{"compound": "Rh in place of one Si atom 3.0 Å below the Co/Si-terminated CoSi(100) surface", "method": "rev-vdW-DF2", "height of Rh above the clean surface's top atoms [Å]": -2.96, "displacement of Rh from the lattice site [Å]": 0.03, "distance from Rh to the nearest Co [Å]": 2.48, "distance from Rh to the nearest Si [Å]": 2.55, "Bader charge of Rh [e]": -0.48, "largest displacement of a host atom [Å]": 0.31}
{"compound": "substitutional Rh at the Si site 3.4 Å below the Si/Ti-terminated TiSi(210) surface", "system": "a > c > b", "method": "rev-vdW-DF2", "height of Rh above the clean surface's top atoms [Å]": -3.34, "displacement of Rh from the lattice site [Å]": 0.07, "distance from Rh to the nearest Si [Å]": 2.39, "distance from Rh to the nearest Ti [Å]": 2.50, "Bader charge of Rh [e]": -1.70, "largest displacement of a host atom [Å]": 0.08}